LDA run on Cd4MgS5 [I-4m2] finished: mean electron effective mass = 0.13 m_e
rVV10 run on YHTeSe [Pm] finished: mean electron effective mass = 0.69 m_e
PBEsol run on Ca3SiF2 [Cmcm] (remark: doubtful) finished: mean electron effective mass = 0.53 m_e
PBEsol run on SnSc2Se4 [Fd-3m] finished: mean electron effective mass = 0.62 m_e
r²SCAN run on CuAuNa2Se2 [C2/m] finished: mean electron effective mass = 0.32 m_e
LDA run on SnAl4SiTe2 [I-4] (remark: doubtful) finished: mean electron effective mass = 0.34 m_e
TASK run on NbCu3S3Se [R3m] finished: mean electron effective mass = 1.28 m_e
AM05 run on AlAsO4 [P2/c] finished: mean electron effective mass = 0.37 m_e
r2SCAN+D4 run on AlMg2CuS4 [I-4] finished: mean electron effective mass = 0.28 m_e
MVS run on TlCaSbCl6 [P312] finished: mean electron effective mass = 1.29 m_e
HSE06 run on CdBe3SeTe3 [Amm2] finished: mean electron effective mass = 0.23 m_e
r²SCAN run on Zn2MgSSe2 [Cmc21] finished: mean electron effective mass = 0.18 m_e